Simulation summary

1. Ba2SrNBi [P2/m], Sn substituting for Bi (SnBi), 1 out of 6: r2SCAN (remark: doubtful) net spin magnetisation per cell 0.250 μ_B, maximum spin magnetic moment on a single atom 0.050 μ_B
2. chalcopyrite copper gallium sulfide, Pb substituting for Ga (PbGa), 1 out of 8: PBEsol (remark: doubtful: two programs disagree under PBEsol) calculated widest gap in the density of states around E_F 0.302 eV, calculated electronic gap between occupied and empty levels 0.000 eV [experiment: undoped CuGaS2 (chalcopyrite, I-42d): band gap = 2.5 eV]
3. Ca2ScO3 [Immm]: MACE-MPA-0 (machine-learned potential) (remark: without LO-TO splitting) ω_max(Γ) 335 1/cm
4. VW8 intermetallic [I4/mmm]: r2SCAN cell volume per atom 16 Å³/atom